According to PBEsol, ZnHfP2 (#160) has a calculated band gap of 0.46 eV.